Calculated properties

Crystal, Space group, Case, Method, Remark, Result
fourth transition state in the aqueous cleavage of the Ge-Si bond of Ge(OH)2F-SiH3 (a cluster model of SiGe) by HF2⁻, -, "3 further explicit waters, etchant at 1 mol/L, associative path; at this point: 2 H transfers", B3LYP-D4/C-PCM, -, d(Ge–Si) for the bond to the leaving group 4.757 Å; imaginary frequency magnitude 588 cm⁻¹
aqueous [Fe(OH)(H₂O)₅]²⁺ ion, -, "octahedral, S = 5/2", B3LYP-D4/C-PCM with no outer waters, -, O-H bond distance (most positive H) 0.973 Å; ZPE correction 355.4 kJ mol⁻¹; ligancy of Fe 6
an adlayer of EtCp on Ir(211), -, 1.82 nm² cell, rev-vdW-DF2, "a forced packing, past saturation", "work function Φ at 3.8 nm⁻² 3.94 eV; mean Bader partial charge summed over each adsorbate, at 3.8 adsorbates per square nanometer -0.23 e; work function Φ at 4.4 nm⁻² 3.72 eV; mean Bader partial charge summed over each adsorbate, at 4.4 adsorbates per square nanometer -0.21 e"
gaseous Mn(Me-amd)2, -, "Me-amd: N,N'-dimethylacetamidinato", ωB97M-V//PBE0-D3(BJ), -, ground-state spin multiplicity 6
Ni(111) with adsorbed Al(CH₃)₂, -, -, rev-vdW-DF2, "some starts fell apart, so it may be short-lived", adsorbate net charge from Bader charge analysis 0.87 e; work function change upon adsorption at one adsorbate per 0.85 nm² -0.65 eV; highest unscaled harmonic adsorbate frequency ω_max 3025 cm⁻¹
ferroelectric LiTaO3, R3c, B on O's site, r2SCAN with HSE06 band edges, -, ZPL (h⁺ capture at q = +3) 3.29 eV; E_rel (h⁺ capture at q = +3) 2.04 eV; average phonon energy ⟨ħω⟩ for hole trapping at a defect of charge +3 63 meV; classical energy barrier for hole capture by multiphonon emission at charge +3 0.19 eV; emission bandwidth at 300 K for hole capture by a center of charge +3 0.92 eV
β-Si₃N₄(0001) covered with NH₂ (6.0 nm⁻²) and NH (6.0 nm⁻²), -, "band of the symmetric N-H stretch of weakly hydrogen-bonded NH2 bonded to Si (2 modes per cell) at the reacting site before the step N-H* + SiH3(NiPr2) → N-SiH3* + HNiPr2, 1.5 nm² supercell", r2SCAN+rVV10, -, "bond length averaged over the stretching bonds 1.011 Å; k_∥ (Cartesian, interatomic, along the bond) 41.9 eV/Å²; length of the H···N hydrogen bond 2.24 Å"
cubic Y2O3, Ia-3, "vacancy of O, charge -1, spin 1/2, about C1 symmetry, nucleus: O with 4 Y at 2.21 to 2.29 Å, 4.54 Å from the atom with the most spin", HSE06, -, a_iso(¹⁷O) -10.3 MHz; anisotropic ¹⁷O hyperfine coupling constant b (A∥ = a + 2b) -2.46 MHz; atomic spin population (Voronoi partitioning) 0.050 electrons; net s-electron spin within the atom's projector augmented-wave sphere 0.001 electrons; p-projected spin magnetization within the atom's PAW sphere 0.009 electrons
hydroxylated (001) face of anatase-phase TiO₂ bearing 4.7 terminal OH groups per square nanometer, -, "N atom (in C6H19N2Si, which has no bond to the surface; bonded to H, 2 C and Si; donating an H bond to O) of reacted SiMe2(NMe2)2 (turned into C6H19N2Si (with H from the slab, with no bond to the surface)), adsorbate coverage of 0.78 per nm²", r2SCAN ΔSCF on r2SCAN+rVV10 geometries, not checked against measurements; the real surface's full reconstruction is left out; other products may be lower, "N 1s XPS chemical shift vs. N bonded to 2 C and one Si in gas-phase BDMADMS 2.66 eV; N 1s core-level shift in the initial-state approximation, referenced to N bonded to 2 C and Si in gaseous Me2Si(NMe2)2 3.72 eV; N 1s final-state shift referenced to N bonded to 2 C and Si in the free Me2Si(NMe2)2 molecule -1.06 eV"
"bare (010) surface of NiSi (space group Pnma, b < a and b < c)", -, "C atom (bonded to 3 H and N) of intact adsorbed HNEtMe, adsorbate coverage of 0.89 per nm²", r2SCAN on r2SCAN+rVV10 geometries, "the thin slab distorts; the surface is metastable, as it has a lower form", "C Bader charge (ground state) 0.23 e; final-state partial charge on C from Bader analysis, including the charge of the core hole -0.82 e; ΔN_Bader of the adsorbate (core-hole state minus ground state, overestimates charge transfer) 0.36"
baddeleyite-type hafnium dioxide, -, "(C_{O} + C_{O}) complex, charge +1, at a 3-fold site of O, C1 symmetry, atom: one of the defect's two C, with 1 C and 3 Hf as neighbours", r2SCAN, -, largest wavenumber from the one-atom partial Hessian (rest of the lattice frozen) 1174 cm⁻¹; Einstein wavenumber along the intermediate principal axis (all other atoms fixed) 567 cm⁻¹; single-atom vibrational frequency in the softest direction with all other atoms frozen 388 cm⁻¹
"amorphous mixed oxide of indium, gallium and zinc in the atomic proportions 1:1:2", -, "In atom (bonded to 5 O; 2.85 Å from the defect) at interstitial H (charge -1; as a hydroxyl; nearest metals In at 2.5 Å, In at 2.6 Å, Zn at 2.6 Å, Zn at 2.8 Å and In at 2.9 Å)", HSE06 on r2SCAN geometries, "such values missed their lab check, which had only other elements; a learned potential made the glass; metals trap two of the electrons, and in HSE06 such forms are almost never as stable as charge +1", ¹¹⁵In nuclear quadrupole coupling constant (C_Q) -363 MHz
amorphous LaAlO₃ with one added Al atom, -, "for q = +1, averaged over cells with only the lowest-energy site of each counted", r2SCAN, a learned potential made the glass, total magnetization 0 μ_B
one Ta atom on free-standing pristine monolayer GaS, -, -, HSE06+rVV10 on r2SCAN+rVV10 geometries, not checked against measurements; a trap on the path costs more to leave, out-of-plane migration barrier through the layer from the landing site 0.13 eV
180° ferroelectric domain wall lying in the (213̄0) plane of wurtzite ZnO, -, "IDB* with kinks 2.5 u.c. apart, migration step = shift of the existing kinks, +5% biaxial strain ⊥ c", r2SCAN, not checked against measurements, γ_DW 122.6 mJ/m²; domain-wall motion barrier per unit wall area 33.9 mJ/m²; ΔP across the domain wall 125.0 μC/cm²
"amorphous mixed oxide of indium, gallium and zinc in the atomic proportions 1:3:2", -, "Ga atom (bonded to 4 O; 4.00 Å from the defect) at an O vacancy holding one H (charge -1; as H on metal; the missing O was bonded to 2 In and 1 Ga; nearest metals In at 1.4 Å, In at 1.8 Å, Ga at 2.3 Å, Zn at 3.4 Å and Zn at 3.4 Å)", r2SCAN, "not checked against measurements; a learned potential made the glass; metals trap two of the electrons, and in HSE06 such forms are almost never as stable as charge +1; without the cell's charged background, about 0.2 eV higher per unit of positive charge; with the core hole its sign may differ", Ga 1s XPS binding energy shift (initial-state approximation) referenced to the mean of all Ga sites in the defect-free film -0.29 eV; defect-induced initial-state shift in the Ga 1s binding energy of the same atom 0.10 eV
amorphous Al₂O₃ with 7.2 OH/nm², -, "reaction O-H* + SiMe(NMe2)3 → O-SiMe(NMe2)2* + HNMe2 (SiMe(NMe2)3 = tris(dimethylamino)(methyl)silane), 1.11 nm² surface unit cell, gas-phase pressure of 10 Pa", transition-state theory on optB88-vdW//r2SCAN+rVV10, r2SCAN+rVV10 missed its lab check on sticking probabilities; a higher saddle may lie on the way; one patch of a glass that a learned potential made; the slab has a lower form, "Arrhenius activation energy at 250 °C, relative to the adsorbed state 0.62 eV; log10 of the rate constant from the adsorbed state in s⁻¹ at 250 °C 5.7; log10 of the probability of reaction per gas-surface collision at 250 °C -6.4"
Pb substitutional at the W site of freestanding single-layer 2H-WS₂, -, -, HSE06, "the same atoms are lower as another defect; such sites, shapes and spins missed their lab check", "Bader partial charge on the Pb atom, cell charge -1 1.19 e; overall spin moment when the charge is -2 0.0 μ_B; nearest-neighbor distance of the Pb atom (to S) in the -2 charge state 2.60 Å; Bader partial charge on the Pb atom, cell charge -2 1.21 e"
glassy Ga₂O₃, -, "one He atom, min.-energy site, 1 cell, d(center–nearest atom) = 2.43 Å in pristine glass, min. contact d(He···O) = 2.50 Å", PBE0-D3(BJ) on r2SCAN+rVV10 geometries, not checked against measurements; a learned potential made the glass, "insertion energy (from the gas phase, negative when bound) 0.11 eV"
bare W(110), -, "Br atom (bonded to 3 W of the surface) of reacted HBr (split into Br (on W) and H (on W)), coverage 0.88 per nm²", PBEsol ΔSCF on r2SCAN+rVV10 geometries, not checked against measurements; other products may be lower, Br 3d5/2 binding energy plus the adsorbate-free surface's work function minus the 3d5/2 binding energy of Br bonded to H in gaseous HBr -2.52 eV
"amorphous mixed oxide of indium, gallium and zinc in the atomic proportions 2:2:1", -, "Zn atom (bonded to 4 O at 1.94 to 2.07 Å), melt-quench model no. 4, without defects", r2SCAN with semicore states, such values missed their lab check; a learned potential made the glass, C_Q (e²qQ/h) of ⁶⁷Zn 15.0 MHz
gaseous GeMe3(OMe), -, name: methoxytrimethylgermane, ωB97M-V//ωB97X-D3(BJ), not checked against measurements, vertical ionization energy 9.39 eV; adiabatic ionization energy (AIE) 8.87 eV
the gas-phase dissociation WCl4(NH2) → WCl4 + NH2, -, -, PBE0-D3(BJ)//ωB97X-D3(BJ), not checked against measurements, ΔE_diss(0 K) 3.09 eV
gaseous MnH(CO)2, -, name: dicarbonylhydridomanganese, ωB97X-D3(BJ), a ground state's spin is unsure, Hirshfeld charge on Mn 0.19 e; Hirshfeld charge on H -0.20 e; net Hirshfeld charge of each carbonyl (CO) ligand 0.01 e; Hirshfeld spin density on Mn 4.12; Hirshfeld spin density on H 0.02; Hirshfeld spin population ρ_s of each carbonyl -0.07
one added water molecule (whole or as two hydroxyls) in amorphous In-Ga oxide (In:Ga = 3:1), -, "Fermi level at the conduction band minimum, against water vapour", DD-PBE0, "a learned potential made the glass; not checked against measurements, and a related check on crystals missed; without dispersion", "standard deviation over sites beside voids of the formation energy (charge 0, as two hydroxyls) 0.33 eV; standard deviation over sites beside voids of the formation energy (charge 0, as a whole molecule) 0.26 eV"
gas-phase reaction AgCl(NCMe) → AgCl + MeCN, -, NCMe: acetonitrile, a collision-limit estimate on PBE0-D3(BJ), not checked against measurements, upper bound on log10(k∞/s⁻¹) at 200 °C 4.6; upper bound on log10(k∞/s⁻¹) at 300 °C 6.8; upper bound on log10(k∞/s⁻¹) at 400 °C 8.4
single Zn atom on freestanding pristine monolayer GaS, -, -, RPBE on r2SCAN+rVV10 geometries, the same calculation in r2SCAN+rVV10 missed its lab check, "binding energy at the most stable site, relative to the free atom (positive = bound) -0.09 eV; energy of the transition state for crossing the sheet, with the free atom as zero 2.65 eV"
elementary step RhH(CO)₂* + H* → Rh(CO)₂* + H₂* on Rh(111), -, -, optB88-vdW//rev-vdW-DF2, "the same calculation in rev-vdW-DF2 missed its lab check; the barrier may be too low, as DFT didn't follow the whole path", activation barrier with respect to the separately adsorbed reactants 1.00 eV
MoO₂Cl⁺ + NH₂ + 2e⁻ channel in electron ionization of gas-phase MoO₂Cl(NH₂), -, -, r2SCAN-D4//ωB97X-D3(BJ), not checked against measurements, "E_th (thermochemical, 0 K) 13.15 eV"
Si-doped Pt(111) (one substitutional Si in the topmost layer), -, -, rev-vdW-DF2, this method missed its lab check on pure metals, "E_f(Si_Pt) with respect to solid Si and Pt -1.53 eV; E_seg (vs. equivalent site 4.6 Å deep, negative when this site is preferred) -0.20 eV"
polar orthorhombic (Pca21) ZrO2 with Y on 12.5% of the cation sites and Nb on 12.5% of the cation sites, -, "stress-free, one quasi-random Zr24Y4Nb4O64 cell", PBEsol, -, "tr(ε^S)/3 (static, relative) 28.8; κ along the long axis a (static, fixed strain) 24.2; static dielectric tensor component ε_22 at constant strain 31.6; ε_c at fixed strain (static, polar axis) 30.6"
cubic In₃AlAs₄, No. 215, "point defect B_{As}, chemically ordered alloy", HSE06, -, "closest boron–aluminum distance, charge state -1 2.12 Å; off-center displacement of B (charge state -1) 0.10 Å; closest boron–aluminum distance, charge state -2 2.10 Å; off-center displacement of B (charge state -2) 0.04 Å"